Q: What does DFT-LDA give for BiF3 (space group Fm-3m) (started as P-43m) (remark: doubtful: it includes the strain energy of another functional's geometry)?
A: The E − E(Pnma) is 190.6 meV per atom.

Q: What does HSE06 hybrid DFT give for SrCoOTe (space group Cmcm)?
A: The largest on-site spin moment is 0.690 μ_B.

Q: What does DFT (PBEsol) give for Cd2Zn6S7Se (space group P3m1) (+1.6% biaxial strain in the (0001) plane)?
A: The ΔE vs. the undeformed cell is 3.605 meV per atom.

Q: What does revPBE give for TiMoHf2 (space group Fm-3m)?
A: The DOS within ~0.2 eV of E_F is 2.039 states/eV per atom, the average electron speed at the Fermi level is 3.149 10⁵ m/s, the largest on-site spin moment is 0.000 μ_B and the spin polarization around the Fermi energy is 27.46 %.

Q: What does DFT (PBE) give for MoVSe4 (space group P-6m2) (on the lattice of MoVS4)?
A: The DOS within ~0.2 eV of E_F is 0.315 states/eV per atom, the spin polarization around the Fermi energy is -16.73 % and the largest on-site spin moment is 0.929 μ_B.

Q: What does PBE+D3(BJ) give for PbHfCSn (space group Pmm2) (on the lattice of PbVCSn)?
A: The calculated E_gap is 0.0 eV.

Task: estimate the PW91 result for V2SeTe3 (space group P3m1).
Answer: magnetic moment per atom 0.3 Bohr magnetons per atom

Q: What does PBE+D3(BJ) give for NbMo3S4Se4 (space group P3m1) (+4.5% biaxial strain in the (0001) plane)?
A: The cell volume per atom is 20 Å³/atom.

Task: estimate the optB86b-vdW result for Ru2Al9 (space group P2_1/c) (at 6 GPa).
Answer: calculated E_gap 0.0 eV

Q: What does PBEsol0 give for In2AlN3 (space group I-4m2) (on the lattice of Ga2AlN3)?
A: The calculated smallest direct gap is 2.951 eV.

Task: estimate the PET-OMat-S (machine-learned potential) result for Mo3CrN4 (space group P2/m) (+3% biaxial strain in the (001) plane).
Answer: ΔE vs. the undeformed cell 25.55 meV per atom and half-trace of the in-plane stress tensor (compression negative) 13.27 GPa

Task: estimate the GW (G₀W₀@LDA) result for rhombohedral CsGeCl3 (-0.75% uniaxial strain along [1-100]).
Answer: calculated smallest direct gap 3.673 eV

Task: estimate the DFT-LDA result for h-BN (space group P6_3/mmc) (+3% biaxial strain in the (0001) plane, other dimensions held).
Answer: calculated E_gap 3.1 eV
In the lab, unstrained BN (hexagonal, P63/mmc) shows a band gap of 6.5 eV (approximate value).

Q: What does rev-vdW-DF2 give for Sc2Ge2Te5 (space group P-3m1) (+0.5% uniaxial strain along [1-100])?
A: The calculated smallest direct gap is 0.764 eV.

Q: What does DFT (PBE) give for Al6N5Sb (space group P3m1)?
A: The DOS within ~0.4 eV of E_F is 0.105 states/eV per atom.

Task: estimate the DFT (PBEsol) result for bcc Bi.
Answer: length of lattice vector a 3.912 Å, calculated density 11.59 g/cc and average nearest-neighbor distance ⟨d_NN⟩ 3.388 Å
As measured, Bi (native bismuth, R-3m) has a density of 9.8 g/cm³.

Task: estimate the DFT-LDA result for Te (space group Pm-3m) (-3.6% biaxial strain in the (001) plane, other dimensions held) (remark: doubtful: it includes the strain energy of another functional's geometry).
Answer: ΔE vs. the undeformed cell 0.635 meV per atom

Task: estimate the PBE+D3(BJ) result for chalcostibite CuSbS2 (+0.8% biaxial strain in the (001) plane).
Answer: hole effective mass m_h* harmonically averaged over directions 2.947 m_e

Q: What does DFT (PBEsol) give for monoclinic SrBiO3 (+4.5% biaxial strain in the (001) plane, other dimensions held) (remark: doubtful)?
A: The hole effective mass m_h* harmonically averaged over directions is 1.023 m_e.

Q: What does DFT-LDA give for BiVS2Se2 (space group P3m1)?
A: The DOS within ~0.2 eV of E_F is 0.683 states/eV per atom, the spin polarization around the Fermi energy is -28.70 % and the largest on-site spin moment is 0.605 μ_B.

Q: What does SCAN give for GaAl4As5 (space group Imm2)?
A: The calculated smallest direct gap is 1.784 eV.

Q: What does SevenNet-l3i5 (machine-learned potential) give for VNbO4 (space group Cmmm)?
A: The cell volume per atom is 12 Å³/atom.

Task: estimate the PBE+D3(BJ) result for 2H-WSe2 (space group P6_3/mmc) (-4.5% biaxial strain in the (0001) plane, other dimensions held).
Answer: frequency of the lowest Γ-point optical mode (negative values denote imaginary frequencies) 33.30 1/cm, mean electronic dielectric constant ε_∞ 14.05 and long-wavelength refractive index n_∞ averaged over polarisation directions 3.748
When unstrained WSe2 (P63/mmc) is measured, the refractive index is 4.5 (at 589 nm, only one index listed).

Task: estimate the DFT (PBE) result for Sc3GaO6 (space group R3).
Answer: m_e* 1.84 m_e